Calculations on the reaction PH3(g) + H* → PH2* + H2(g) (exchange with a surface group; the two bonds swap partners) at a surface Si atom on H-covered Si(001)-2×1, with one C atom just under the site (2.36 nm² cell) with rev-vdW-DF2//r2SCAN+rVV10 (remark: not checked against measurements) yield a ΔE‡ (from the adsorbed state) of 1.96 eV, a transition state energy with respect to the isolated reactants of 1.76 eV, a reverse barrier from the adsorbed products of 2.07 eV and a ΔE‡_overall, largest rise from any state to a subsequent one, desorption step included of 1.96 eV.
Calculations on the etch step (*O)Si(CH3)3 + HCl(g) + H2O(g) → (*O)SiCl(CH3)2 + CH4(g) + H2O(g) (HCl replacing CH3, with H2O as the proton's relay) on α-cristobalite SiO2(101) with 2.4 OSiMe3 and 2.4 OH per nm² (1.63 nm² cell) with ωB97M-V//r2SCAN+rVV10 (remark: r2SCAN+rVV10 missed its lab check on barriers; a higher saddle may lie on the way) yield a barrier height measured from the adsorbed state of 2.43 eV, a TS energy relative to separated reactants of 1.30 eV and a reverse barrier from the adsorbed products of 3.05 eV.
With rev-vdW-DF2//r2SCAN+rVV10, we obtain for the reaction H* + H* → H2(g) (recombinative desorption) at two neighbouring atoms of a step's edge (Si-H and Si-H) on stepped H-covered Si(001)-(2×1) with SB steps of the nonrebonded type (4.73 nm² cell) (remark: r2SCAN+rVV10 missed its lab check on barriers; a spin crossing wasn't calculated) an E_a of 2.21 eV and a ΔE‡_overall, largest rise from any state to a subsequent one, desorption step included of 2.25 eV.
Calculations on the reaction Hf(NEtMe)4 → Hf(NEtMe)3* + NEtMe* (Hf(NEtMe)4 = tetrakis(ethylmethylamido)hafnium) on Cu(100) (clean surface) (1.01 nm² cell) with optB88-vdW//r2SCAN+rVV10 (remark: r2SCAN+rVV10 missed its lab check on barriers; crowded by its periodic images) yield a barrier height measured from the adsorbed state of 0.53 eV and a TS energy relative to separated reactants of -1.29 eV.
With rev-vdW-DF2//r2SCAN+rVV10, we obtain for the reaction Bi (second layer) + Si (top layer) → Bi (top layer) + Si (second layer) (direct exchange between the top two layers; the two bonded atoms swap places directly, with no adatom or vacancy to help) on clean Si(001)-2×1, strained by −1.5% in its plane (2.29 nm² cell) (remark: not checked against measurements) a transition-state energy relative to an intermediate of 0.46 eV and an activation energy of the reverse reaction of 1.72 eV.
With ωB97M-V//r2SCAN+rVV10, we obtain for the reaction O-H* + O-AlEt2* → (O)2AlEt* + C2H6 (later ligand exchange; following O-H* + AlEt3 → O-AlEt2* + C2H6; the grafted Al is bonded to one O and one OH of the surface) on hydroxylated α-Al2O3(0001) with 15.3 bridging OH/nm² (1.37 nm² cell) (remark: r2SCAN+rVV10 missed its lab check on barriers) an E_a of 0.87 eV and a reverse barrier from the adsorbed products of 2.17 eV.
With rev-vdW-DF2//r2SCAN+rVV10, we obtain for the reaction O-H* + MoF6 → O-MoF5* + HF on a-Ta2O5 with an OH site density of 4.7 sites/nm² (1.27 nm² cell) (remark: r2SCAN+rVV10 missed its lab check on barriers; a lower path may exist; a proton moves first, over the path's highest saddle; includes a surface proton's move; one patch of a glass that a learned potential made; other bonds change too; the slab has a lower form) a barrier height measured from the adsorbed state of 0.05 eV.
With RPBE//r2SCAN+rVV10, we obtain for the reaction Ru(dmbd)(CO)3 → C9H9O3Ru* + H* (by C-H scission; Ru(dmbd)(CO)3 = tricarbonyl(2,3-dimethylbutadiene)ruthenium) on Ru(0001) (clean surface) (1.01 nm² cell) (remark: r2SCAN+rVV10 missed its lab check on barriers) a barrier height measured from the adsorbed state of 0.62 eV and a TS energy relative to separated reactants of -0.28 eV.
Calculations on the reaction 2 P (top layer) → P2(g) + a dimer vacancy (desorption of a group V dimer) at the two atoms of one dimer (bare P and bare P) on clean Si(001)-2×1 whose outermost atomic layer is P (2.36 nm² cell) with r2SCAN+rVV10 (remark: not checked against measurements; for the first to leave a perfect terrace; no saddle was found) yield an E_a of 5.81 eV.
Calculations on the reaction In(CH3)2* → InCH3* + CH3* (decomposition of an adsorbed fragment; the group's CH3 moves to a surface Ga atom that is three or more bonds from its site, and its In atom bonds to a surface N atom that is two bonds from its site) at two bonded surface atoms (Ga-H and N-In(CH3)2) on otherwise clean GaN(10-10) (1.32 nm² cell) with RPBE//r2SCAN+rVV10 (remark: r2SCAN+rVV10 missed its lab check on barriers; the surface rearranged as it relaxed) yield an E_a of 0.20 eV and an activation energy of the reverse reaction of 0.48 eV.
Calculations on the reaction H* + H* → H2(g) (recombinative desorption) at the two atoms of one dimer (Si-H and Si-H) on H-covered Si(001)-2×1, with one Ge atom just under the site (2.36 nm² cell) with ωB97M-V//r2SCAN+rVV10 with a CCSD(T) cluster correction (remark: r2SCAN+rVV10 missed its lab check on barriers) yield an E_a of 2.93 eV and a reverse barrier from the adsorbed products of 0.72 eV.
Calculations on the etch step (*Ge)2GeF2 + HF(g) + NH3(g) → (*Ge)GeF3 + *GeH + NH3(g) (HF breaking the Ge-Ge back bond, with NH3 as the proton's relay; once the site has reacted with 1 HF) on Ge(111), with one H on each top Ge atom (1.25 nm² cell) with HSE06-D3(BJ)//r2SCAN+rVV10 (remark: r2SCAN+rVV10 missed its lab check on barriers) yield a barrier height ΔE‡ above the adsorbed pre-reaction complex of 1.65 eV, a barrier height relative to the separated reactants of 0.61 eV and a reverse barrier from the adsorbed products of 0.83 eV.
Calculations on the reaction HfCp(NMe2)3 → Hf(C5H5)(NMe2)2* + NMe2* (with further changes of bonds; HfCp(NMe2)3 = (cyclopentadienyl)tris(dimethylamido)hafnium) on Cu2O(100) with a bridging OH density of 5.6 nm⁻², as a model of the native oxide on Cu (1.43 nm² cell) with r2SCAN+rVV10 (remark: this method missed its lab check on barriers; a lower path may exist) yield a barrier height measured from the adsorbed state of 0.63 eV and a TS energy relative to separated reactants of -0.60 eV.
Calculations on the reaction [C5H7O2]* + Ru(EtCp)2 → EtCp* + [C5H7O2]Ru(EtCp)* (Ru(EtCp)2 = bis(ethylcyclopentadienyl)ruthenium) at a full inhibitor layer of acetylacetone (enol) (bound by Hacac + OH* → C5H7O2* + H2O; 3.3 per nm²), less one molecule per cell, on a-HfO2 with an OH site density of 6.7 sites/nm² (1.19 nm² cell) with r2SCAN+rVV10 (remark: not checked against measurements; crowded by its periodic images; from a constrained structure, not a true saddle; one patch of a glass that a learned potential made) yield a barrier height measured from the adsorbed state of 5.02 eV.
With RPBE//r2SCAN+rVV10, we obtain for the ligand transfer F* + SiHCl(CH3)2 → Cl* + SiHF(CH3)2, which hands Cl to a top Al atom (originally bonded to 5 F) on amorphous AlF3 model (1.39 nm² cell) (remark: r2SCAN+rVV10 missed its lab check on barriers; a higher saddle may lie on the way; one site of one small amorphous model; the barrier may be largely the molecule's release from another site) a barrier height measured from the adsorbed state of 1.14 eV, a TS energy relative to separated reactants of 0.94 eV and a reverse barrier from the adsorbed products of 0.64 eV.
With rev-vdW-DF2//r2SCAN+rVV10, we obtain for the reaction Hacac → acac* + H* (by O-H scission, opening one of the surface's Si-N bonds; Hacac = acetylacetone (enol)) on β-Si3N4(0001) with 6.0 OH and 6.0 NH per nm² (1.50 nm² cell) (remark: r2SCAN+rVV10 missed its lab check on barriers; the slab has a lower form) a barrier height measured from the adsorbed state of 2.03 eV and a TS energy relative to separated reactants of 1.33 eV.
Calculations on the reaction Si2H6(g) → Si2H5* + H* (dissociative adsorption) at the two atoms of one dimer (bare Si and bare Si) on adsorbate-free Si(001)-2×1 with one As atom on the nearest crystallographically similar top site not bonded to the site (2.36 nm² cell) with r2SCAN+rVV10 (remark: this method missed its lab check on barriers) yield a ΔE‡ (from the adsorbed state) of 0.18 eV, a transition state energy with respect to the isolated reactants of -0.42 eV, an activation energy of the reverse reaction of 2.19 eV and an overall energy barrier (largest rise from any state to a later one) of 0.18 eV.
With optB88-vdW//r2SCAN+rVV10, we obtain for the reaction O-H* + AsH3 → O-AsH2* + H2 on a-Si2N2O surface with 1.7 NH2 nm⁻², 3.4 OH nm⁻² and 3.4 NH nm⁻² (1.18 nm² cell) (remark: r2SCAN+rVV10 missed its lab check on barriers; its edge-sharing tetrahedra may be unusually reactive; one patch of a glass that a learned potential made; the slab has a lower form) a barrier height measured from the adsorbed state of 2.25 eV and a TS energy relative to separated reactants of 1.90 eV.
With r2SCAN+rVV10, we obtain for the reaction Si2Cl6 → Si2Cl3* + Cl* + Cl* + Cl* (in which further bonds part too) on W(110) (clean surface) (1.13 nm² cell) (remark: this method missed its lab check on barriers; a lower, reacted state exists) a barrier height measured from the adsorbed state of 0.12 eV.
With r2SCAN+rVV10, we obtain for the etch step *La + *OH + HBr(g) → *La-Br + H2O(g) (HBr turning OH into H2O) on hydroxylated hexagonal La2O3(0001), with 10.0 OH per nm² (1.20 nm² cell) (remark: not checked against measurements; a higher saddle may lie on the way; a lower path may exist; the saddle covers only a later part of the step; the saddle may be that of another motion; the surface has many forms, and lower ones may exist; the surface is metastable, as it has a lower form) a forward activation energy, relative to the initial state (IS) of 0.76 eV and a TS energy relative to separated reactants of -1.51 eV.
With r2SCAN+rVV10, we obtain for the reaction Si-O + H2O → Si-OH + H-O of one molecule with one Si-O bond in amorphous-phase Y2Si2O7 (at one 1.7 Å bond picked for a low product, with the attacked Si bonded to 4 O, and the leaving O to 2 Si and 1 Y at angles of 128° and 139° to the bond) (remark: barely checked against measurements; a learned potential made the glass; other bonds change too; probably about 0.2 eV too low, to judge by coupled cluster on molecules; the search is unsure in glasses with a metal; the highest of 3 saddles; the H passes by way of another atom; includes the molecule's move from another atom, where it may react more easily) a ΔE‡ relative to the molecule's lowest minimum beside the bond of 1.51 eV.
With rev-vdW-DF2 on r2SCAN+rVV10 geometries, we obtain for the reaction Si-O + NH3 → Si-NH2 + H-O of one molecule with one Si-O bond in low-k organosilicate glass (SiCOH) with a 1:1 CH3:Si ratio (Si22C22O33H66 supercell) (at one 1.63 Å bond picked for a low transition state, with the attacked Si bonded to 3 O and 1 C, and the leaving O to 2 Si at an angle of 140° to the bond) (remark: barely checked against measurements; the glass is a bond-switching model; other bonds change too; probably about 0.2 eV too low, to judge by coupled cluster on molecules) a ΔE‡ relative to the molecule's lowest minimum beside the bond of 0.81 eV.
Calculations on the reaction Mo(cht)(CO)3 → C10H7MoO3* + H* (by C-H scission; Mo(cht)(CO)3 = tricarbonyl(cycloheptatriene)molybdenum) on clean (001) surface of C54-TiSi2 (1.57 nm² cell) with optB88-vdW//r2SCAN+rVV10 (remark: r2SCAN+rVV10 missed its lab check on barriers; a lower path may exist; a lower, reacted state exists; includes a rearrangement of the surface; other bonds change too; the adsorbed molecule has a nearly broken bond; the slab has a lower form) yield a barrier height measured from the adsorbed state of 1.27 eV.
With rev-vdW-DF2//r2SCAN+rVV10, we obtain for the etch step *Al + *NH2 + HF(g) + NH3(g) → *Al-F + NH3(g) + NH3(g) (HF turning NH2 into NH3, with NH3 as the proton's relay) on AlN(0001) (top-layer Al sites: 75% Al-NH2, 25% Al-NH3) (1.00 nm² cell) (remark: not checked against measurements; the polar slab has an unscreened field) a barrier height ΔE‡ above the adsorbed pre-reaction complex of 1.47 eV, a barrier height relative to the separated reactants of 0.40 eV and a ΔE‡_rev (from an intermediate) of 0.36 eV.